Calculated properties

Task: estimate the r2SCAN ΔSCF on r2SCAN+rVV10 geometries result for an N atom (bonded to 2 C, and to Si of the surface) of intact adsorbed 1,2,4-triazole on F/a-SiO2 at 4.1 F atoms nm⁻² (adsorbed at a surface density of 0.69 × 10¹⁴ per cm²) (remark: its lab check passed, but had no case like this; one small patch, and a learned potential made the glass; the surface is metastable, as it has a lower form).
Answer: N 1s BE (vs. E_vac of the adsorbate-free surface, one-point calibration to experiment) 406.47 eV

Task: estimate the r2SCAN meta-GGA result for tin at the coincidence-lattice interface of iridium (111) with the (0001) face of β-phase Si3N4 (optimal segregation site, A = 1.60 nm² per solute, coincidence lattice of 25:3 surface meshes, azimuthal rotation 30°, Si3N4 strained by 3.2% and 3.2%) (remark: an idealized interface, with no sites tried inside the Si3N4).
Answer: nearest Ir neighbor distance of the Sn solute 2.64 Å, nearest N neighbor distance of the Sn solute 2.96 Å, nearest Si neighbor distance of the Sn solute 3.54 Å, Bader charge of the tin solute 1.03 e and V_Voronoi of the Sn solute 17.5 Å^3

Task: estimate the HSE06 + one-dimensional multiphonon theory result for the V_As-H_i associate in GaAs (overall spin moment 0 μB when the defect charge is +2, 1 μB when it is +1, metastable arrangement when it is +1) (remark: one charge is never the lowest (negative U); one vibration describes it poorly; such values missed their lab check badly, and real capture can be far faster).
Answer: direct NMP hole capture cross section, 150 K, charge state +1 1.4e-16 cm², direct NMP hole capture cross section, 450 K, charge state +1 7.3e-16 cm², Cp (300 K, direct multiphonon capture, defect charge q = +1 before capture) 7.5e-09 cm³/s and Ea of the hole-capture cross-section σp(T) around 300 K (initial charge state q = +1) 0.03 eV

Q: What does r2SCAN with a full core hole give for an O atom (neighbours Ga at 1.88 Å (which has 3 O), Zn at 1.92 Å (4 O), In at 2.09 Å (5 O); 2.92 Å from the defect) at an O vacancy (charge 0; the missing O was bonded to 3 Ga and 1 Zn; nearest metals Ga at 1.4 Å, Ga at 1.8 Å, Ga at 2.4 Å, Zn at 2.5 Å and Ga at 3.7 Å) in amorphous In-Ga-Zn oxide (In:Ga:Zn = 1:4:1) (1 eV broadening, energy scale calibrated to ZnO's measured peak) (remark: such values missed their lab check; a learned potential made the glass)?
A: The rising-edge energy at 0.25 Mb in the O K-edge absorption spectrum is 531.82 eV, the intensity-weighted mean energy of the O K-edge absorption (528–548 eV) is 538.75 eV, the O K-edge XAS peak position (1st of 4 peaks) is 533.7 eV, the O K-edge absorption peak energy (2nd of 4 peaks) is 536.6 eV, the energy of the 3rd of 4 absorption maxima at the oxygen K edge is 542.0 eV and the 4th peak energy in O K-XANES (of 4 peaks) is 547.0 eV.

Q: What does HSE06 on r2SCAN geometries give for an O atom (bonded to 3 In and 1 Zn; 3.98 Å from the defect) at interstitial H (charge +1; as a hydroxyl; nearest metals In at 2.5 Å, In at 2.6 Å, In at 2.7 Å, Ga at 2.7 Å and Zn at 3.0 Å) in amorphous multicomponent oxide with In, Ga and Zn cations in a mole ratio of 5:1:6 (remark: such values missed their lab check; a learned potential made the glass)?
A: The ¹⁷O NMR quadrupolar coupling parameter C_Q is 2.22 MHz.

Task: estimate the HSE06 on r2SCAN+rVV10 geometries result for wurtzite AlN with Zn on 16.7% of the cation sites and Ti on 16.7% of the cation sites ((0001) film at -2% biaxial strain, one quasi-random Al32Zn8Ti8N48 cell, uniform polarization reversal through the layered hexagonal structure).
Answer: calculated energy band gap (at the transition state) 1.8 eV

Q: What does r2SCAN with HSE06 band edges give for Er on Ga's site in zinc-blende GaP [F-43m] (with the pure elements as reservoirs) (remark: the guest's 4f shell is frozen; not checked against measurements)?
A: The E_form (EF at midgap) is -0.21 eV and the most stable charge state with the Fermi level at midgap is 0.00 e.

Q: What does RPBE give for the W monomer on Cu(111) with a quarter of the first-layer atoms replaced by Pd (remark: not checked against measurements; the added element's arrangement is assumed)?
A: The surface migration energy by the hopping mechanism, easiest direction is 0.103 eV.

Q: What does RPBE//r2SCAN+rVV10 give for the removal of one surface atom as GeCl4(g) on pristine rutile GeO2(110) after substitution of 2 Cl for each of 1.9 O/nm² (A = 1.07 nm² per surface cell) (remark: not checked against measurements; an upper bound; sensitive to the slab's thickness)?
A: The ΔE_rem (minimum over sites found, any ligands supplied by the surface) is 0.07 eV.

Q: What does r2SCAN meta-GGA give for an O atom (bonded to 1 Ga and 3 Zn; to 1 Ga and 2 Zn without the defect; 3.01 Å from the defect) at an O vacancy (charge +2; the missing O was bonded to 2 Ga and 1 Zn; nearest metals Ga at 1.9 Å, Zn at 2.1 Å, Ga at 2.6 Å, Ga at 3.2 Å and Zn at 3.3 Å) in amorphous multicomponent oxide with In, Ga and Zn cations in a mole ratio of 1:3:2 (remark: not checked against measurements; a learned potential made the glass; without the cell's charged background, about 0.2 eV higher per unit of positive charge; with the core hole its sign may differ)?
A: The initial-state O 1s core-level binding energy shift relative to the O average in the defect-free film is -0.02 eV and the ΔEB(O 1s, initial state) with respect to the same site in the defect-free cell is 0.26 eV.

Task: estimate the r2SCAN meta-GGA result for Br trapped at a vacancy of Ni in orthorhombic NiSi [Pnma] (5 Ni and 3 Si around Br, one Si hop giving V_Si + Si_Ni, vacancy E_f included, relative to Br in Br2(g) and removed Ni in its elemental phase) (remark: not checked against measurements).
Answer: solution energy without ZPE correction 5.55 eV and dissolution energy including zero-point vibrational energy 5.57 eV

Task: estimate the harmonic transition-state theory on rev-vdW-DF2 result for the reaction MoO2Br2* → MoOBr2* + O* on Mo(321) precovered with 6.3 Br per nm² (1.11 nm² cell) (remark: this method missed its lab check on clean surfaces' barriers; the layer rearranges into a higher form than its reference, and a lower one may exist; may be too fast, as any rise to the separated fragments isn't counted).
Answer: log10 kf(200 °C) in s⁻¹ 7.2, log10 kf(300 °C) in s⁻¹ 8.1, log10 kf(400 °C) in s⁻¹ 8.8 and log10 of the reactive sticking probability at 300 °C, assuming no blocking by the layer 0.0

Q: What does a mean-field microkinetic model on r2SCAN+rVV10//rev-vdW-DF2 (worse than guessing on published processes) give for thermal-mode ALD Co on Co(0001) (precursor: Co(CO)3(NO), co-reactant: CH3CH(CH3)OH) (doses: 10 Pa for 2 s then 100 Pa for 10 s, with 5 s purges) (remark: this model missed its lab check; the model has no sink for the precursor's carbon, so any that stays limits growth; self-limited growth, with solid CoN (which is unstable to its elements at 300 °C, and so stands for an impure film) favoured)?
A: The net Co GPC at 100 °C is 0.41 atoms/nm².

Task: estimate the result of a mean-field microkinetic model on r2SCAN+rVV10//rev-vdW-DF2 (worse than guessing on published processes) for Ni2Al3 thermal ALD (surface: Al-terminated Ni2Al3(10-11), pulse 1: Ni(iPr-dad)2, pulse 2: Al(CH3)3) (doses: 10 Pa for 2 s then 100 Pa for 10 s, with 5 s purges, iPr-dad: 1,4-diisopropyl-1,4-diazabutadiene) (remark: this model missed its lab check; the precursor already loosens a ligand as it lands; the model has no sink for the precursor's carbon, so any that stays limits growth; saturation is unsure, as dense layers rebuild the surface; no growth of Ni2Al3, with solid C favoured; that may be false, as this functional puts deposition too far uphill).
Answer: net Al GPC at 200 °C 0.00 atoms/nm² and net Ni GPC at 200 °C 0.00 atoms/nm²

Q: What does r2SCAN on r2SCAN+rVV10 geometries give for reacted TiI4 (split into I3Ti (on Hf and O) and I (on Hf)) on clean monoclinic HfO2(-111) surface (adsorbed at a surface density of 0.76 × 10¹⁴ per cm²) (remark: other products may be lower)?
A: The adsorbate-induced vacuum level shift relative to the adsorbate-free surface is 0.73 eV.

Task: estimate the HSE06 hybrid DFT result for Ga on C's site in C [Fd-3m] (charge 0, spin 1/2, about C3v symmetry, nucleus: C with 3 C at 1.49 to 1.50 Å and 1 Ga at 1.86 Å, with the most spin).
Answer: ¹³C Fermi contact term a 47.2 MHz, dipolar part of the ¹³C hyperfine interaction, (A∥ − A_iso)/2 42.7 MHz, spin-up minus spin-down electron count in the atom's Voronoi cell 0.345 electrons, site-projected net spin of s character (PAW sphere) 0.014 electrons and l = 1 component of the spin population in the atom's PAW sphere 0.230 electrons